Computed values

At the HSE06 on r²SCAN geometries level, a Ga atom (bonded to 4 O; 3.97 Å from the defect) at interstitial H (charge +1; as a hydroxyl; nearest metals Zn at 2.2 Å, Zn at 2.4 Å, Zn at 2.7 Å, In at 2.7 Å and In at 2.9 Å) in InGaZnO$_4$ (amorphous) (remark: such values missed their lab check; a learned potential made the glass) shows a ⁷¹Ga quadrupole coupling C_Q (eQV_zz/h) of 7.9 MHz.
According to PBEsol, wurtzite AlN alloyed with Ca and Si at 16.7% and 16.7% of the cation sites, respectively ((0001)-oriented film at +2% biaxial strain, single Al$_{32}$Ca$_8$Si$_8$N$_{48}$ special quasirandom structure) (remark: not checked against measurements) has an ε$_⊥$^S (static, E ⊥ c) of 10.28 and a static dielectric tensor component ε$_{33}$ at fixed strain of 11.51.
According to r²SCAN+rVV10//rev-vdW-DF2, the reaction 16 TiAl(s) + TiCpCl3(g) → 8 TiAl2(s) + 3/2 TiCl2(s) + 5/2 TiH2(s) + 5 TiC(s) (remark: this method missed its lab check, putting depositions too far uphill) has a reaction energy (electronic) of -12.79 eV, a ΔG at 200 °C with each gas at 1 bar of -11.48 eV, a ΔG at 300 °C with each gas at 1 bar of -11.11 eV and a ΔG at 400 °C with each gas at 1 bar of -10.76 eV.
According to r²SCAN+rVV10, a freestanding (111)-oriented Hf$_{0.5}$Zr$_{0.5}$O$_2$ thin film 2 cation layers thick, cut from the ferroelectric orthorhombic Pca2_1 phase (P along c, Hf and Zr ordered on alternate planes, F substituted for 4 O per 45 Å² on each face, 2 F per O removed) (remark: not checked against measurements; it may have no barrier to the lower form; only metastable) has a mean bond length of oxygen with 3 cation neighbours on the positively polarised face of 2.14 Å, a ⟨q$_{Bader}$⟩ of O_3c at the positive polar surface of -1.29 e, a mean bond length of oxygen with 4 cation neighbours on the positively polarised face of 2.22 Å and a ⟨q$_{Bader}$⟩ of O_4c at the positive polar surface of -1.33 e.
At the HSE06 level, Y,Gd-codoped polar orthorhombic (Pca2_1) Hf$_{0.5}$Zr$_{0.5}$O$_2$ with Y on 3.12% and Gd on 3.12% of the cation sites and compensating vacancies on 1.56% of the O sites (stress-free, Hf$_{15}$Zr$_{15}$YGdO$_{63}$ SQS supercell, one configuration) (remark: not checked against measurements) shows a lattice parameter a of 5.271 Å, a unit-cell dimension along the b axis of 5.063 Å and a unit-cell edge c of 5.101 Å.
According to HSE06 on r²SCAN geometries, a Ga atom (bonded to 4 O; 3.03 Å from the defect) at an O vacancy (charge +2; the missing O was bonded to 2 In and 2 Zn; nearest metals Zn at 1.7 Å, In at 2.6 Å, Ga at 3.0 Å, Zn at 3.1 Å and Zn at 3.2 Å) in a-InGaZnO (In:Ga:Zn = 1:1:2) (remark: such values missed their lab check; a learned potential made the glass; includes a lasting rearrangement of the glass) has a ⁷¹Ga quadrupole coupling C_Q (eQV_zz/h) of 13.0 MHz.
At the HISS level, a regular Si-Si bond with added 2 H near the interface of SiO2 on Si(001) (within non-crystalline SiO$_2$, 0.2 Å from interface no. 2) (remark: one site in one model; one charge is only metastable; the passivant doesn't stay bonded at the defect; the defect moves or rebonds away from this site; the same calculation in HSE06 missed its lab check) shows an energy of the +1/0 charge transition level above the valence-band maximum of silicon of -1.06 eV.
At the rev-vdW-DF2 level, the band of the bend of GeH bonded to three Ge (6 modes per cell) at the reacting site after the step O-H* + HfCl4 → O-HfCl3* + HCl on germanium (100)-(2×1) surface with one OH group and one hydrogen atom per dimer and the groups lined up on one side of the row (slab model with a cell area of 1.3 nm²) (remark: the product may have lower forms) shows an intensity-weighted ⟨ν̃_harm⟩ of 509 cm^-1.
At the r²SCAN level, Pb incorporated on the Si sublattice in 4H-silicon carbide (polytype 4H, site Si_h, charge state 0) shows a smallest eigenvalue of the on-site force-constant matrix of Pb of 23.5 eV/Å², an intermediate principal on-site spring constant k$_{mid}$ of lead of 24.1 eV/Å² and an on-site IFC of Pb (stiffest axis) of 24.1 eV/Å².
At the r²SCAN ΔSCF on r²SCAN+rVV10 geometries level, a Cl atom (bonded to B, and to Ni of the surface) of intact adsorbed BCl3 on bare NiSi(010), in the setting Pnma, whose b is the shortest axis (coverage 0.89 per nm²) (remark: its lab check passed, but had no case like this; the thin slab distorts; the surface is metastable, as it has a lower form; at best metastable, as a reacted form is lower) shows an E$_B$(Cl 2p3/2) (E$_F$ = 0, calibrated to one experimental line) of 199.23 eV.
At the r²SCAN-D4//ωB97X-D3(BJ) level, the gas-phase dissociative electron attachment e⁻ + AlH2(NMe2) → AlH2 + NMe2⁻ (remark: not checked against measurements) shows a thermochemical threshold at 0 K of 3.37 eV.
According to scalar-relativistic r²SCAN, an isolated P⁰–Kr⁰ atom pair (lowest potential curve found, separated-atom asymptote set to zero) (remark: not checked against measurements) has an interaction potential at an internuclear distance of 0.2 Å of 10127.3 eV, an interaction potential at an internuclear distance of 0.25 Å of 6252.3 eV, an interaction potential at an internuclear distance of 0.3 Å of 4063.2 eV, an interaction potential at an internuclear distance of 0.35 Å of 2780.8 eV, an interaction potential at an internuclear distance of 0.4 Å of 1993.6 eV and an interaction potential at an internuclear distance of 0.45 Å of 1479.1 eV.
According to HSE06 (partly with r²SCAN force constants) + T-matrix and Boltzmann transport, the Al vacancy in B3 aluminum arsenide (-3 charge state, excluding phonon scattering by free carriers) (remark: the same calculation in r2SCAN missed its lab check on dopants that give free carriers; the defect's scattering is probably a little low; the change in the bonds probably reaches beyond the atoms calculated; a lower structure may have been missed; this charge state may not be the stable one) has a lattice thermal conductivity at 300 K for a defect concentration of 1 × 10¹⁷ cm⁻³ of 99.4 W/m-K, a κ$_{ph}$ (T = 300 K, n$_{def}$ = 1 × 10¹⁸ cm⁻³) of 93.7 W/m-K, a lattice thermal conductivity (LTC) with 1 × 10^19 defects/cm^3 at T = 300 K of 67.4 W/m-K, a κ$_L$ at 300 K with 1 × 10²⁰ defects/cm³ of 28.5 W/m-K and a κ$_{ph}$ (T = 300 K, n$_{def}$ = 1 × 10²¹ cm⁻³) of 9.58 W/m-K.
At the r²SCAN level, amorphous indium zinc oxide (1:5 In:Zn) with one O replaced by F (O site whose first shell was Zn at 1.94, 1.94, 2.03 and 2.14 Å, electron chemical potential at the CBM, atomic chemical potentials set by ½F$_2$ and ½O$_2$) (remark: a learned potential made the glass; not checked against measurements; one site in one model; in a larger cell the conduction band may take its electrons) shows a formation energy of the defect in the -1 charge state of 0.27 eV.
According to rev-vdW-DF2 with spin-orbit coupling, a two-quintuple-layer α-In$_2$Se$_3$ slab with stacking sequence AcBbA-BcCaB and both tetrahedral sides adjoining the van der Waals gap (biaxially strained by +4%, stacking written from the bottom layer up, anion sites capitalized) (remark: not checked against measurements) has an atom-averaged electrostatic potential of the upper layer minus that of the lower layer of 18.1 mV.
According to LAK on r²SCAN geometries, an O atom (bonded to 2 In and 1 Ga; 2.83 Å from the defect) at an O vacancy holding one H (charge +1; as H on metal; the missing O was bonded to 3 In and 1 Ga; nearest metals Ga at 2.0 Å, In at 2.3 Å, In at 2.4 Å, In at 2.5 Å and In at 2.9 Å) in a-InGaZnO (In:Ga:Zn = 3:1:1) (remark: such values missed their lab check; a learned potential made the glass) has a ¹⁷O quadrupolar coupling constant C_Q of 2.72 MHz.
At the r²SCAN+rVV10 level, a free-standing (010) film of 8 cation layers cut from polar orthorhombic (Pca21) ZrO2 (polar axis c, bare) (remark: not checked against measurements) shows a projection of the mid-slab polar displacement onto its bulk direction, normalized by the bulk magnitude of 107 %, a size of the in-plane polar shift between the cation and anion sublattices in the middle of the film of 0.311 Å and an absolute value of the out-of-plane polar displacement u$_{OOP}$ (cations relative to anions, slab centre) of 0.000 Å.
At the HSE06 on r²SCAN geometries level, an O atom (neighbours Ga at 1.87 Å (which has 4 O), Zn at 2.18 Å (4 O), Ga at 2.23 Å (4 O), In at 2.25 Å (6 O); 2.93 Å from the defect) at an O vacancy (charge +1; the missing O was bonded to 1 Ga and 2 Zn; nearest metals Zn at 1.6 Å, Ga at 2.0 Å, Zn at 2.2 Å, Ga at 3.2 Å and In at 3.6 Å) in amorphous In-Ga-Zn oxide (In:Ga:Zn = 1:4:1) (remark: a learned potential made the glass; this form is never the stable one in HSE06) shows a N$_s$↑ − N$_s$↓ in the atom's PAW sphere of 0.004 electrons and an on-site p spin magnetisation within the PAW radius of 0.053 electrons.
At the r²SCAN+rVV10 on rescaled rev-vdW-DF2 geometries level, inward F diffusion at Ru(0001) (1.7 F atoms/nm², from its most stable site on the surface to that 2.15 to 4.3 Å deep) (remark: not checked against measurements) shows an overall activation energy (no ZPE) of 7.89 eV.
According to a collision-limit estimate on ωB97M-V//PBE0-D3(BJ), the gas-phase reaction Bi(tBu)3 → Bi(tBu)2 + tBu (remark: not checked against measurements) has a log₁₀ of the upper-bound high-pressure-limit rate coefficient in s⁻¹ at 200 °C of 2.8, a log₁₀ of the upper-bound high-pressure-limit rate coefficient in s⁻¹ at 300 °C of 6.0 and a log₁₀ of the upper-bound high-pressure-limit rate coefficient in s⁻¹ at 400 °C of 8.2.
At the PBE0-D3(BJ)/SMD//B3LYP-D4 level, the aqueous cleavage of the Si-O bond of Si(OH)2-O in the ring Si(OH)2O(SiH2O)4 (a cluster model of SiO2) by acid hydrolysis with H3O⁺ (1 M etchant, 3 more waters treated explicitly, associative channel) (remark: this method missed its lab check; the change with temperature is unreliable; probably too high, as the hydronium must stay beside the bond) shows a lg(k/s⁻¹) per bond from Eyring theory at 80 °C and c(etchant) = 1 mol/L of -1.7 and a lg(k/s⁻¹) per bond from Eyring theory at 160 °C and c(etchant) = 1 mol/L of -1.0.
At the r²SCAN level, a freestanding 0.42-nm-thick (101)-oriented thin film of iridium monosilicide (IrSi) [Pnma] (atomic layers: 6, termination: Ir on Si (both surfaces), as-cut outer layer spacing: 0.21 Å) (remark: partly reconstructed from the ideal cut) shows a g(E$_F$), electronic density of states per atom at the Fermi level of 0.401 states/(eV atom).
According to r²SCAN+rVV10, O on an outer site of S in free-standing monolayer TiS3 (remark: not checked against measurements) has a neutral formation energy with elemental references O$_2$ gas and α-sulfur of -1.32 eV.
According to ωB97M-V/SMD//B3LYP-D4 with 12 explicit outer waters, the reaction [Fe(H$_2$O)$_6$]³⁺ + CHN$_4$⁻ ⇌ [Fe(CH$_2$N$_4$)(OH)(H$_2$O)$_4$]²⁺ + H$_2$O in aqueous solution (ligand, in any protonation state: tetrazolate) (remark: this method missed its lab check; the method's mean absolute error on like measurements is 1.8 log units) has a log₁₀ K$_{bind}$ (25 °C) of 3.2 and a standard Gibbs energy of reaction (Δ$_r$G°) at 25 °C of -18.0 kJ mol⁻¹.
According to r²SCAN+rVV10, the reaction NH3(g) → NH2* + H* (dissociative adsorption; NH2 goes to the Ga atom and H to the N atom) at two bonded surface atoms (bare Ga and bare N) on GaN(10-10) clean surface (1.32 nm² simulation cell) has a Bader atomic charge Q(Ga) of the reacting atom in the transition-state structure of 1.68 e and a Bader atomic charge Q(H) of the reacting atom in the transition-state structure of 0.50 e.
At the r²SCAN level, polar Pca2₁ ZrO$_2$ containing Ba on 3.12% of cation sites together with compensating O-site vacancies on 1.56% of O sites (biaxially strained (-1%) (001) film, one Zr$_{31}$BaO$_{63}$ special quasi-random supercell, monodomain state, direction 1 the long axis and direction 3 the polar axis, with P measured from fluorite) (remark: not checked against measurements) shows a clamped-film piezoelectric coefficient d$_{33}$,f along the film normal of -3.02 pm/V.
According to RPBE//r²SCAN+rVV10, a neutral As atom on Ge's site in clean Ge(001)-2×1 (1.28 nm² cell) (remark: r2SCAN+rVV10 missed its lab check) has a segregation energy from the ninth to the sixth atomic layer, negative if favourable of -0.13 eV.
According to B2GP-PLYP-D3(BJ)//ωB97X-D3(BJ), the gas-phase dissociative electron attachment e⁻ + InH2(OMe) → InH2⁻ + OCH3 (remark: not checked against measurements) has a thermochemical threshold at 0 K of 2.05 eV.
According to B3LYP-D4/C-PCM, the second TS in the Si-Ge bond-breaking reaction of the SiGe model cluster SiH$_2$(OH)-GeH$_3$ with HF$_2$⁻(aq) (3 further explicit waters, etchant at 1 mol/L, associative path; at this point: Si-Ge breaks) has a Si(central)–Ge(leaving) bond length of 3.132 Å and an imaginary frequency magnitude of 59 cm^-1.
According to vdW-DF2, AlMe2Cl on the clean, unpassivated TiC(100) surface (molecularly adsorbed at 0.82 per nm²) (remark: the same calculation in r2SCAN+rVV10 missed its lab check) has an adsorption energy referenced to half a gas-phase [AlMe2Cl]2 molecule of -0.81 eV.
At the PBEsol level, tetrapalladium sulfide (Pd$_4$S) [P-42$_1$c] (r2SCAN-optimized geometry) shows a ⟨v$_F$⟩ of 2.86 ×10⁵ m/s.
At the r²SCAN-D4//ωB97X-D3(BJ) level, gaseous SiCpCl2 (name: dichloro(cyclopentadienyl)silicon) (remark: not checked against measurements) shows a vertical ionization energy of 8.42 eV, an adiabatic ionization potential of 6.45 eV, an E(neutral) − E(anion) with both at the neutral equilibrium geometry of 1.39 eV, an adiabatic electron affinity (AEA) of 2.46 eV and a vertical detachment energy (VDE) of the anion of 3.21 eV.